Relaxed structures from a DFT study of an As dangling bond (backed by one Al, one Ga and one In) near the interface of Al2O3 on As-terminated In0.5Ga0.5As(001)

They can include metastable forms and reference structures, such as a clean host or a free molecule. Learned potentials proposed many of the starting structures, and made any amorphous part.

A reaction's end (Al58As56Ga24H4In24O81, charge -1, net moment 1 μB), relaxed in r2SCAN:
247
Lattice="11.849 0 0 0 11.7451 0 -0.5169 -0.4714 31.2563" pbc="T T T"
As 8.024 2.044 0.237
As 4.403 5.286 0.253
As 8.108 7.726 0.255
As 1.737 1.397 0.38
As 10.579 4.8 0.39
As 0.583 6.493 0.477
As 3.458 9.37 0.64
As 9.564 9.707 0.632
In 4.149 2.672 0.666
In 5.761 8.621 1.555
Ga 8.438 0.06 1.67
In 11.726 2.835 1.701
Ga 2.62 5.77 1.781
Ga 2.778 11.428 1.805
Ga 9.01 5.957 1.866
In 11.646 8.6 1.867
H 6.722 3.583 2.259
As 10.086 1.316 3.132
As 4.165 1.369 3.068
As 7.486 4.465 3.213
As 4.127 7.221 3.23
As 7.242 10.167 3.171
As 1.463 4.194 3.31
As 1.346 10.11 3.316
As 10.133 7.293 3.534
In 5.727 -0.038 4.632
Ga 8.772 2.83 4.614
Ga 2.826 2.699 4.673
In 5.66 5.719 4.684
Ga 2.82 8.685 4.716
In 11.597 11.614 4.717
In 11.754 5.687 4.795
Ga 8.629 8.77 4.752
As 7.371 1.382 6.111
As 7.272 7.221 6.15
As 4.149 10.221 6.149
As 1.41 1.307 6.168
As 4.146 4.194 6.176
As 10.064 4.261 6.189
As 1.465 7.226 6.209
As 10.025 10.172 6.225
Ga 8.684 -0.081 7.628
In 5.773 2.788 7.645
In 11.681 2.79 7.633
Ga 2.803 5.714 7.613
Ga 8.672 5.773 7.602
In 5.716 8.717 7.628
In 11.66 8.673 7.645
Ga 2.777 11.617 7.645
As 4.157 1.328 9.124
As 10.065 1.343 9.099
As 1.419 4.284 9.092
As 7.335 4.306 9.106
As 4.139 7.196 9.077
As 10.036 7.214 9.108
As 1.416 10.146 9.116
As 7.33 10.186 9.098
Ga 2.789 2.824 10.547
Ga 8.72 2.833 10.531
Ga 2.77 8.631 10.546
In 5.757 -0.125 10.614
In 11.663 -0.121 10.566
In 11.623 5.713 10.554
In 5.708 5.753 10.58
Ga 8.688 8.721 10.567
As 1.392 1.399 12.006
As 7.368 1.417 12.031
As 1.364 7.18 12.011
As 7.306 7.239 12.023
As 4.178 10.06 12.001
As 10.074 4.219 12.061
As 4.13 4.261 12.072
As 10.077 10.176 12.055
Ga 2.792 -0.148 13.309
Ga 8.659 5.723 13.412
Ga 8.763 -0.006 13.487
Ga 2.671 5.687 13.488
In -0.189 8.662 13.512
In -0.167 2.801 13.61
In 5.797 2.854 13.563
In 5.749 8.654 13.604
As 4.14 1.255 14.791
As 1.425 10.259 14.822
As 4.001 7.131 14.941
As 9.97 7.15 14.882
As 7.416 10.285 14.896
As 1.388 4.26 15.147
As 7.321 4.432 15.064
As 10.125 1.352 15.154
Ga 8.784 8.793 16.32
Ga 2.848 8.873 16.281
In 5.628 -0.189 16.372
Ga 2.784 2.532 16.408
Ga 8.697 2.94 16.473
In 11.526 5.794 16.489
In -0.093 -0.225 16.617
In 5.514 5.732 16.574
As 0.756 7.983 17.511
As 6.583 7.982 17.509
H 8.421 0.338 17.738
As 4.564 3.528 17.745
As 2.119 0.588 17.779
As 7.315 1.377 17.771
As 10.643 9.472 17.934
As 4.671 9.614 17.868
As 9.984 4.517 18.244
H 1.08 7.69 18.963
Al 3.006 3.958 19.425
O 9.605 -0.231 19.738
O 1.403 4.674 19.734
O 6.879 5.901 19.811
Al -0.168 3.756 19.853
Al 6.919 7.852 19.9
O -0.004 1.97 19.956
Al 8.633 5.717 19.973
Al 1.575 1.069 20.071
Al 7.46 1.757 20.201
O 6.944 9.623 20.183
O 4.516 0.361 20.316
O 8.774 7.493 20.388
Al 10.403 1.061 20.497
O 9.133 2.344 20.515
O 3.816 5.174 20.543
Al 8.333 10.68 20.514
O 2.744 2.503 20.607
Al 5.624 10.828 20.615
O 6.085 2.804 20.702
Al 4.485 1.972 20.765
O 7.124 0.175 20.946
Al 5.472 5.754 20.859
Al 2.127 5.855 21.02
O 5.452 7.522 21.068
O 1.148 -0.108 21.275
O 2.634 7.532 21.387
O 11.14 3.88 21.577
O 8.734 4.969 21.604
O 0.38 6.408 21.567
Al 9.849 8.254 21.647
O -0.304 8.909 21.827
O 9.135 9.882 21.872
Al 9.331 3.333 22.011
Al 4.145 8.32 22.001
O 4.733 10.037 22.003
O 10.51 0.749 22.273
O 6.228 5.14 22.387
Al 1.081 7.866 22.369
Al 0.656 10.415 22.364
O 4.396 2.675 22.489
Al 6.171 3.342 22.453
O 1.979 4.787 22.486
O 7.789 2.557 22.629
Al 0.174 5.014 22.608
Al 2.716 3.241 22.784
Al 7.91 5.91 22.923
O 9.294 7.171 22.973
O 1.933 9.402 23.026
Al 9.735 10.855 23.223
Al 11.414 1.858 23.333
O 1.24 2.445 23.303
Al 4.789 10.978 23.569
O 5.884 0.751 23.728
O 10.095 3.008 23.667
O 4.107 7.703 23.702
O 11.418 10.732 23.818
O 8.471 0.046 23.997
Al 7.457 1.5 24.017
O 3.532 0.512 24.107
O 1.236 7.289 24.058
O 7.09 7.098 24.177
O 6.118 3.144 24.291
O 11.426 5.184 24.287
Al 4.635 1.94 24.436
O 8.295 4.861 24.387
O 6.137 10.017 24.352
O 9.058 9.463 24.509
O 3.231 3.317 24.618
Al 8.8 7.742 24.597
Al 2.585 8.549 24.554
Al 5.406 7.168 24.767
O 3.759 9.957 24.827
Al 9.951 4.304 24.894
O -0.027 1.397 25.004
Al 7.713 10.471 24.953
Al 6.687 4.576 25.145
Al 1.518 2.398 25.209
O 5.144 5.466 25.274
Al 0.82 6.068 25.292
Al -0.129 -0.288 25.4
Al 3.024 -0.305 25.668
O 7.877 1.648 25.819
Al 3.615 4.624 25.833
O 2.481 5.903 25.898
O 9.543 6.979 25.934
Al 5.329 9.832 25.972
O 1.348 10.759 25.992
O 0.96 3.712 26.205
O 2.468 1.309 26.254
O 4.941 1.99 26.25
O 5.349 8.076 26.293
O 2.228 8.428 26.311
O 9.852 3.453 26.432
O 10.315 0.031 26.467
Al 9.516 1.661 26.595
O 7.112 10.254 26.582
Al 6.547 2.274 26.837
O 6.828 4.038 26.781
O 0.279 6.715 26.845
O 4.425 11.093 26.842
Al 10.579 7.54 27.209
O 11.145 9.244 27.247
Al 1.138 9.524 27.35
Al 3.496 2.048 27.522
O 3.458 3.867 27.469
Al 2.136 6.944 27.469
Al 1.127 3.695 27.95
Al 5.21 7.584 28.028
Al 10.599 10.805 27.974
O 3.839 6.498 28.181
Al 9.704 3.697 28.301
Al 7.663 10.009 28.264
O 9.408 1.923 28.356
Al 6.746 4.782 28.389
O 6.579 6.528 28.423
O 8.365 8.445 28.357
O 6.903 1.96 28.489
O 0.396 11.121 28.48
O 1.826 2.127 28.556
O 1.64 5.362 28.647
Al 4.741 11.185 28.615
O 11.362 4.102 28.674
O 1.754 8.408 28.66
O 9.036 11.093 28.704
O 4.448 1.279 28.819
O 8.466 4.888 28.762
O 10.327 6.75 28.796
O 4.674 9.113 28.756
O 6.505 11.106 29.028
Al 3.646 4.914 29.052
Al 8.42 6.836 29.074
O 2.94 10.99 29.103
O 5.408 4.001 29.195
Al 1.574 0.458 29.291
Al 8.065 0.81 29.273
Al -0.095 5.743 29.33
Al 3.048 9.243 29.574
Al 5.623 2.257 29.795
H 9.513 9.387 30.461

A reaction's end (Al58As56Ga24H4In24O81, charge -1, net moment 1 μB), relaxed in HSE06:
247
Lattice="11.849 0 0 0 11.7451 0 -0.5169 -0.4714 31.2563" pbc="T T T"
As 4.046 4.737 0.126
As 0.966 0.672 0.25
As 8.167 7.673 0.292
As 8.439 1.828 0.393
As 10.649 4.728 0.403
H 5.251 5.63 0.372
As 0.631 6.423 0.493
As 3.529 9.329 0.622
As 9.694 9.575 0.664
In 5.968 2.717 1.31
In 5.856 8.691 1.545
In 11.805 2.667 1.591
Ga 2.746 11.461 1.611
Ga 8.742 11.609 1.818
Ga 2.636 5.711 1.861
Ga 9.03 5.829 1.883
In 11.767 8.532 1.898
As 4.261 1.312 2.918
As 7.391 4.261 3.015
As 10.22 1.285 3.245
As 4.241 7.152 3.157
As 7.333 10.108 3.225
As 1.463 4.078 3.266
As 1.471 10.08 3.292
As 10.187 7.208 3.509
Ga 2.952 2.691 4.597
Ga 8.741 2.772 4.562
In 5.784 5.626 4.605
In 5.717 11.636 4.592
Ga 2.881 8.595 4.666
In -0.071 5.584 4.771
Ga 8.706 8.676 4.771
In 11.724 11.536 4.753
As 1.544 1.272 6.129
As 7.368 1.31 6.078
As 4.234 4.168 6.137
As 7.322 7.142 6.136
As 4.202 10.124 6.128
As 10.071 4.182 6.157
As 1.504 7.142 6.159
As 10.099 10.109 6.219
In -0.111 2.727 7.567
In 5.813 2.731 7.627
Ga 2.849 5.657 7.582
Ga 8.723 5.706 7.595
In -0.127 8.598 7.624
In 5.775 8.645 7.61
Ga 2.846 11.554 7.628
Ga 8.722 11.609 7.592
As 4.208 1.276 9.116
As 10.117 1.295 9.057
As 1.45 4.228 9.058
As 7.366 4.252 9.095
As 4.18 7.143 9.059
As 10.087 7.159 9.094
As 1.458 10.094 9.094
As 7.371 10.133 9.076
Ga 2.818 2.773 10.527
Ga 8.765 2.783 10.508
In 11.67 5.66 10.537
Ga 2.811 8.586 10.533
In -0.152 11.574 10.538
In 5.741 5.702 10.566
Ga 8.732 8.673 10.55
In 5.806 11.57 10.599
As 1.41 1.357 11.99
As 7.401 1.377 12.019
As 10.11 4.179 12.047
As 1.394 7.139 12
As 7.329 7.2 12.006
As 4.216 10.025 11.992
As 10.112 10.139 12.042
As 4.157 4.218 12.059
Ga 2.821 -0.178 13.298
Ga 8.683 5.686 13.397
Ga 8.793 -0.043 13.481
In 5.821 2.813 13.548
Ga 2.7 5.648 13.484
In -0.158 8.627 13.497
In -0.143 2.763 13.6
In 5.778 8.616 13.593
As 4.157 1.236 14.794
As 1.443 10.232 14.811
As 4.03 7.103 14.937
As 9.992 7.124 14.867
As 7.427 10.255 14.89
As 1.394 4.233 15.145
As 7.328 4.405 15.053
As 10.145 1.329 15.154
Ga 2.864 8.85 16.27
Ga 8.802 8.767 16.306
In 5.642 -0.213 16.362
Ga 2.788 2.511 16.414
Ga 8.708 2.926 16.472
In 11.533 5.777 16.486
In -0.069 -0.244 16.602
In 5.531 5.709 16.578
As 0.753 7.973 17.491
As 6.586 7.972 17.508
H 8.426 0.332 17.753
As 2.129 0.564 17.791
As 7.315 1.366 17.767
As 4.56 3.514 17.767
As 10.656 9.464 17.91
As 4.684 9.596 17.853
As 9.973 4.531 18.254
H 1.076 7.681 18.943
Al 2.992 3.971 19.441
O 9.593 -0.214 19.747
O 1.392 4.685 19.75
O 6.866 5.926 19.837
Al -0.183 3.772 19.869
Al 6.901 7.872 19.909
O -0.027 1.985 19.956
Al 8.619 5.741 19.994
Al 1.545 1.073 20.076
Al 7.444 1.764 20.196
O 6.927 9.645 20.19
O 4.516 0.378 20.321
O 8.757 7.518 20.407
Al 10.381 1.082 20.508
O 9.106 2.364 20.53
Al 8.319 10.7 20.519
O 2.728 2.513 20.629
O 3.804 5.195 20.55
Al 5.618 10.85 20.638
O 6.082 2.813 20.713
Al 4.478 1.991 20.76
Al 5.456 5.778 20.878
O 7.114 0.19 20.957
Al 2.115 5.87 21.036
O 5.432 7.545 21.082
O 1.091 -0.093 21.281
O 2.617 7.551 21.397
O 11.128 3.888 21.593
O 8.723 4.99 21.624
O 0.375 6.414 21.583
Al 9.811 8.283 21.675
O -0.338 8.913 21.842
O 9.11 9.915 21.889
Al 9.306 3.348 22.028
Al 4.124 8.348 22.01
O 4.718 10.065 22.021
O 10.472 0.785 22.285
O 6.214 5.153 22.401
Al 1.061 7.883 22.37
Al 0.603 10.43 22.372
O 4.389 2.695 22.487
Al 6.155 3.353 22.463
O 1.974 4.799 22.495
Al 0.17 5.019 22.623
O 7.771 2.58 22.667
Al 2.704 3.243 22.761
Al 7.889 5.924 22.942
O 9.246 7.203 22.995
O 1.897 9.43 23.019
Al 9.685 10.893 23.246
Al 11.394 1.89 23.327
O 1.22 2.476 23.297
Al 4.764 11.012 23.588
O 10.079 3.037 23.677
O 4.078 7.744 23.71
O 5.858 0.78 23.766
O 11.366 10.757 23.823
O 8.441 0.089 24.05
O 3.512 0.551 24.119
Al 7.419 1.541 24.067
O 1.215 7.322 24.06
O 7.054 7.102 24.208
O 6.093 3.168 24.31
O 11.408 5.21 24.301
O 8.276 4.885 24.41
O 6.1 10.053 24.378
Al 4.614 1.97 24.47
O 8.998 9.494 24.518
O 3.21 3.334 24.612
Al 8.756 7.771 24.619
Al 2.549 8.595 24.55
Al 5.365 7.197 24.778
O 3.73 9.998 24.838
Al 9.934 4.32 24.906
O -0.035 1.423 24.985
Al 7.669 10.507 24.98
Al 6.655 4.612 25.148
Al 1.496 2.424 25.196
O 5.102 5.491 25.279
Al 0.793 6.115 25.297
Al -0.161 -0.249 25.4
Al 2.989 -0.265 25.666
Al 3.565 4.649 25.816
O 7.809 1.67 25.887
O 2.451 5.944 25.909
O 1.325 10.781 25.933
O 9.512 7.038 25.96
Al 5.282 9.87 25.993
O 0.944 3.732 26.201
O 2.431 1.342 26.261
O 4.912 2.035 26.294
O 5.298 8.112 26.295
O 2.187 8.476 26.3
O 9.817 3.472 26.446
O 10.296 0.094 26.481
Al 9.459 1.694 26.631
O 7.064 10.271 26.606
O 6.799 4.09 26.793
Al 6.504 2.335 26.913
O 0.258 6.758 26.852
O 4.386 11.151 26.856
Al 10.561 7.585 27.226
O 11.11 9.288 27.25
Al 1.103 9.594 27.338
Al 3.428 2.082 27.537
O 3.406 3.899 27.453
Al 2.099 7.02 27.456
Al 1.084 3.713 27.943
Al 5.179 7.649 28.031
Al 10.588 10.855 27.984
O 3.791 6.581 28.206
Al 9.656 3.739 28.324
Al 7.644 10.06 28.276
O 9.31 1.976 28.378
Al 6.721 4.887 28.369
O 6.561 6.621 28.417
O 8.352 8.509 28.416
O 0.427 11.159 28.366
O 6.827 2.1 28.615
O 1.784 2.158 28.592
O 1.619 5.378 28.649
O 1.744 8.485 28.643
Al 4.711 11.266 28.627
O 11.325 4.139 28.652
O 4.683 9.196 28.742
O 9.01 11.148 28.691
O 8.433 4.954 28.767
O 10.32 6.793 28.815
O 4.385 1.374 28.867
Al 3.558 4.974 28.979
O 6.5 11.225 29.012
Al 8.414 6.896 29.107
O 5.332 4.189 29.167
O 2.944 11.057 29.162
Al 7.973 0.83 29.289
Al -0.122 5.759 29.345
Al 1.518 0.481 29.351
Al 3.046 9.297 29.568
Al 5.466 2.468 29.78
H 9.545 9.382 30.49

A reaction's end (Al58As56Ga24H4In24O81, charge -1, net moment 1 μB), relaxed in HSE06:
247
Lattice="11.849 0 0 0 11.7451 0 -0.5169 -0.4714 31.2563" pbc="T T T"
As 0.941 0.619 0.248
As 8.211 7.667 0.294
As 7.991 1.419 0.388
As 10.729 4.747 0.402
As 0.738 6.398 0.479
As 3.585 9.356 0.615
As 9.774 9.528 0.685
H 8.875 2.564 0.83
In 5.741 2.97 1.308
In 5.91 8.675 1.525
In 0.103 2.69 1.57
Ga 2.765 11.472 1.603
Ga 2.812 5.583 1.73
Ga 9.092 5.841 1.878
In 0.013 8.486 1.887
Ga 8.87 11.482 1.955
As 4.262 1.331 2.918
As 7.437 4.262 2.986
As 4.299 7.105 3.083
As 10.286 1.316 3.219
As 1.538 4.105 3.264
As 1.514 10.073 3.284
As 7.352 10.057 3.269
As 10.235 7.218 3.51
Ga 2.96 2.671 4.608
Ga 8.763 2.749 4.551
In 5.827 5.619 4.586
Ga 2.923 8.556 4.618
In 5.738 11.643 4.574
In 11.755 11.528 4.737
In -0.034 5.576 4.758
Ga 8.733 8.645 4.798
As 1.559 1.257 6.135
As 7.391 1.301 6.071
As 4.267 4.161 6.12
As 10.098 4.172 6.138
As 1.544 7.133 6.143
As 7.348 7.114 6.149
As 4.229 10.102 6.095
As 10.131 10.106 6.211
In -0.093 2.719 7.564
In 5.837 2.728 7.62
Ga 2.884 5.647 7.57
Ga 8.752 5.682 7.597
In -0.09 8.591 7.609
In 5.798 8.64 7.6
Ga 2.872 11.528 7.612
Ga 8.749 11.599 7.587
As 1.475 4.222 9.046
As 4.23 1.261 9.099
As 10.135 1.289 9.055
As 7.389 4.238 9.097
As 4.204 7.138 9.052
As 10.117 7.152 9.079
As 1.483 10.083 9.091
As 7.394 10.125 9.068
Ga 2.838 2.761 10.514
Ga 8.784 2.771 10.512
In -0.156 5.651 10.53
Ga 2.833 8.575 10.531
Ga 8.756 8.663 10.54
In -0.131 11.565 10.532
In 5.761 5.694 10.561
In 5.827 11.562 10.591
As 1.426 1.351 11.983
As 7.415 1.367 12.019
As 4.173 4.21 12.049
As 10.128 4.175 12.042
As 1.411 7.131 11.998
As 7.349 7.195 11.998
As 4.235 10.02 11.987
As 10.129 10.132 12.036
Ga 2.837 -0.183 13.293
Ga 8.697 5.68 13.394
Ga 8.807 -0.051 13.479
In 5.832 2.807 13.545
Ga 2.714 5.637 13.48
In -0.144 8.619 13.494
In -0.13 2.757 13.597
In 5.795 8.609 13.587
As 4.164 1.234 14.793
As 1.453 10.23 14.805
As 4.043 7.097 14.929
As 10.004 7.12 14.865
As 7.44 10.249 14.889
As 7.336 4.402 15.049
As 1.404 4.228 15.143
As 10.154 1.326 15.152
Ga 2.874 8.845 16.26
Ga 8.812 8.761 16.307
In 5.652 -0.217 16.356
Ga 2.793 2.505 16.417
Ga 8.713 2.925 16.472
In 11.54 5.771 16.488
In -0.059 -0.248 16.599
In 5.538 5.705 16.577
As 0.764 7.969 17.485
As 6.592 7.969 17.509
H 8.428 0.333 17.757
As 2.131 0.561 17.798
As 7.316 1.365 17.765
As 4.557 3.517 17.772
As 4.688 9.594 17.846
As 10.667 9.459 17.909
As 9.966 4.534 18.254
H 1.092 7.682 18.936
Al 2.981 3.973 19.443
O 9.581 -0.219 19.749
O 1.38 4.684 19.748
O 6.855 5.927 19.841
Al -0.194 3.769 19.87
Al 6.89 7.872 19.913
O -0.04 1.982 19.956
Al 8.609 5.744 19.999
Al 1.532 1.069 20.083
Al 7.428 1.765 20.196
O 6.914 9.645 20.194
O 4.502 0.378 20.324
O 8.745 7.521 20.415
Al 10.365 1.08 20.509
O 9.09 2.363 20.53
Al 8.305 10.701 20.522
O 2.715 2.513 20.63
O 3.79 5.198 20.551
Al 5.604 10.85 20.639
O 6.068 2.813 20.715
Al 4.465 1.991 20.765
Al 5.443 5.778 20.88
O 7.099 0.192 20.956
Al 2.099 5.874 21.034
O 5.418 7.545 21.083
O 1.074 -0.095 21.289
O 2.6 7.556 21.398
O 11.113 3.886 21.592
O 8.71 4.992 21.629
O 0.357 6.418 21.577
Al 9.791 8.288 21.688
O -0.359 8.914 21.857
O 9.09 9.922 21.899
Al 9.288 3.345 22.029
Al 4.109 8.347 22.013
O 4.701 10.065 22.021
O 10.453 0.787 22.286
O 6.199 5.153 22.404
Al 1.043 7.881 22.379
Al 0.582 10.431 22.385
O 4.376 2.699 22.489
Al 6.141 3.354 22.467
O 1.955 4.803 22.491
Al 0.151 5.024 22.619
O 7.754 2.578 22.673
Al 2.691 3.25 22.761
Al 7.873 5.924 22.947
O 9.221 7.208 23.004
O 1.87 9.426 23.034
Al 11.378 1.893 23.325
O 1.204 2.483 23.292
Al 9.663 10.904 23.256
Al 4.744 11.014 23.588
O 10.059 3.035 23.677
O 4.061 7.744 23.712
O 5.841 0.783 23.784
O 11.344 10.771 23.836
O 8.424 0.104 24.07
O 3.495 0.555 24.106
Al 7.394 1.555 24.088
O 1.209 7.3 24.061
O 7.029 7.096 24.215
O 6.083 3.171 24.317
O 11.384 5.212 24.293
O 8.263 4.885 24.413
O 6.076 10.052 24.379
Al 4.593 1.976 24.478
O 8.971 9.501 24.521
O 3.194 3.35 24.609
Al 8.724 7.778 24.627
Al 2.529 8.585 24.559
Al 5.34 7.193 24.785
O 3.704 10 24.837
Al 9.919 4.316 24.903
O -0.055 1.442 24.988
Al 7.641 10.514 24.982
Al 1.473 2.45 25.186
Al 6.641 4.619 25.153
O 5.086 5.489 25.29
Al 0.793 6.083 25.302
Al -0.181 -0.228 25.41
Al 2.963 -0.256 25.652
Al 3.549 4.651 25.835
O 7.77 1.674 25.922
O 2.458 5.965 25.92
O 1.304 10.798 25.943
O 9.463 7.052 25.98
Al 5.251 9.872 25.993
O 2.416 1.36 26.227
O 0.933 3.782 26.176
O 4.883 2.071 26.303
O 5.265 8.113 26.296
O 2.167 8.486 26.31
O 9.797 3.471 26.447
O 10.276 0.115 26.493
Al 9.425 1.701 26.647
O 7.036 10.268 26.606
O 6.789 4.112 26.803
O 0.235 6.77 26.825
O 4.366 11.176 26.84
Al 6.469 2.363 26.946
Al 10.552 7.59 27.212
O 11.085 9.297 27.239
Al 1.08 9.602 27.341
Al 3.379 2.09 27.534
O 3.348 3.908 27.476
Al 2.079 7.023 27.472
Al 1.09 3.742 27.933
Al 5.156 7.659 28.036
Al 10.557 10.855 27.985
Al 9.641 3.764 28.317
O 3.772 6.594 28.254
Al 7.618 10.082 28.273
O 9.253 2.004 28.398
Al 6.711 4.929 28.369
O 6.568 6.665 28.408
O 0.392 11.153 28.376
O 1.715 2.13 28.529
O 8.351 8.552 28.452
O 11.313 4.151 28.632
O 1.578 5.437 28.622
Al 4.68 11.3 28.608
O 6.771 2.169 28.667
O 1.724 8.503 28.651
O 4.674 9.224 28.725
O 8.977 11.184 28.685
O 8.424 4.979 28.773
O 10.313 6.812 28.811
O 4.356 1.403 28.859
Al 3.534 4.978 29.047
O 6.474 11.269 28.985
Al 8.413 6.924 29.101
O 2.921 11.075 29.148
Al 7.919 0.863 29.249
O 5.305 4.29 29.175
Al 1.484 0.488 29.343
Al -0.139 5.768 29.341
Al 3.037 9.315 29.556
Al 5.348 2.581 29.79
H 9.537 9.441 30.516
As 3.018 3.698 31.151
